Simulation summary

Within PET-OMat-S+D3(BJ) (machine-learned potential), monoclinic Hg2Mg4S2Te3Se (space group Cm) is found to have a ΔE_f of -0.76 eV atom⁻¹. Measurements on CoSi (P213) find a formation enthalpy of -24 kcal/mol (FeSi type). Within OFR2, B20 cobalt monosilicide is found to have a ΔE_f of -0.58 eV atom⁻¹. Nb6AlSnC2 (space group Fm-3m) was studied in MACE-MPA-0 (machine-learned potential), where its ΔE_f equals -0.31 eV atom⁻¹. rhombohedral Nb3CrN4 (space group R-3m) was studied in r2SCAN meta-GGA (remark: doubtful), where its ΔE_f equals -1.05 eV atom⁻¹. Within RPA@PBEsol, trigonal Ni2Mn (space group P-3m1) (remark: not the ground state; doubtful: it includes the strain energy of another functional's geometry) is found to have a ΔE_f of 0.07 eV atom⁻¹. In the lab, CdSnAs2 (I-42d) shows a formation enthalpy of -60.7 kJ/mol. Within TPSS, chalcopyrite CdSnAs2 (space group I-42d) (remark: doubtful: it includes the strain energy of another functional's geometry) is found to have a ΔE_f of -0.10 eV atom⁻¹. Within r2SCAN meta-GGA, monoclinic IrCu4Al5 (space group C2/m) is found to have a ΔE_f of -0.38 eV atom⁻¹. orthorhombic C7Br9N (space group Fdd2) was studied in PET-OMAD-S+D3(BJ) (machine-learned potential), where its ΔE_f equals 0.07 eV atom⁻¹. trigonal SrMgHg2In2 (space group P-3m1) was studied in PET-OMat-S (machine-learned potential), where its ΔE_f equals -0.30 eV atom⁻¹. monoclinic CaPb2Te3 (space group C2/c) was studied in HSE06 hybrid DFT, where its ΔE_f equals -0.92 eV atom⁻¹. Within r2SCAN meta-GGA, orthorhombic Co2NiIrAl4 (space group Pmm2) (remark: doubtful) is found to have a ΔE_f of -0.70 eV atom⁻¹. Within DFT (PBEsol), trigonal Mo3Co4Sn2 (space group P-3m1) is found to have a ΔE_f of 0.16 eV atom⁻¹. Within DFT (PBEsol), monoclinic ordered WTe0.75Se1.25 (space group Cm) (remark: doubtful: it includes the strain energy of another functional's geometry) is found to have a ΔE_f of -0.33 eV atom⁻¹. Within r2SCAN+rVV10, orthorhombic TiNiAl4 (space group I212121) (remark: doubtful: it includes the strain energy of another functional's geometry) is found to have a ΔE_f of -0.31 eV atom⁻¹. tetragonal Gd2HfN2S2 (space group I4/mmm) was studied in r2SCAN meta-GGA (remark: doubtful: it includes the strain energy of another functional's geometry), where its ΔE_f equals -2.06 eV atom⁻¹. tetragonal Mg4RuZn3 (space group P4/mmm) was studied in DFT (PBEsol), where its ΔE_f equals -0.01 eV atom⁻¹. Within DFT-LDA, cubic Mo3Mg (space group Pm-3n) is found to have a ΔE_f of 0.25 eV atom⁻¹. Within r2SCAN+D3(BJ), CuSnO2 (space group Imma) (remark: not the ground state) is found to have a ΔE_f of -0.94 eV atom⁻¹. BiSb3As4S4 (space group Cm) was studied in r2SCAN+D3(BJ), where its ΔE_f equals -0.14 eV atom⁻¹. Ti2Ir3CuSi4 (space group P-4m2) was studied in OFR2, where its ΔE_f equals -0.61 eV atom⁻¹. HfTa2Ir3Zn6 (space group Cmm2) was studied in PET-OMat-S (machine-learned potential), where its ΔE_f equals -0.28 eV atom⁻¹. Within DFT-LDA, BeSc2SiN4 (space group I-42m) (remark: doubtful: it includes the strain energy of another functional's geometry) is found to have a ΔE_f of -1.48 eV atom⁻¹. orthorhombic ordered ZnS0.25Se0.75 (space group Pmm2) was studied in r2SCAN meta-GGA, where its ΔE_f equals -0.88 eV atom⁻¹. monoclinic ordered CuSnP1.5Sb0.5 (space group C2) was studied in r2SCAN meta-GGA, where its ΔE_f equals -0.02 eV atom⁻¹.